First-principles data

According to DD-PBE0 on HSE06 geometries, a pair made of a Mn dopant on a Ga site and a Mg dopant on a Ga site (MnGa–MgGa) in wurtzite GaN (charge -1, spin 2, about Cs symmetry, nucleus: Mn with 4 N at 1.89 to 2.02 Å, part of the defect and with the most spin) (remark: transition-metal guests' couplings missed their lab check; the orbital term is left out, and may be large) has a ⁵⁵Mn isotropic hyperfine coupling constant of -98.1 MHz and an axial hyperfine constant b(⁵⁵Mn) (A∥ = A$_{iso}$ + 2b) of -21.6 MHz.
According to hybrid DFT (HSE06), a Mn dopant on a Ti site (MnTi) in anatase TiO$_2$ (charge -1, spin 2, about D2d symmetry, nucleus: Mn with 6 O at 1.90 to 2.02 Å, part of the defect and with the most spin) (remark: transition-metal guests' couplings missed their lab check; the orbital term is left out, and may be large) has a ⁵⁵Mn isotropic hyperfine coupling constant of -153 MHz and an axial hyperfine constant b(⁵⁵Mn) (A∥ = A$_{iso}$ + 2b) of -33.5 MHz.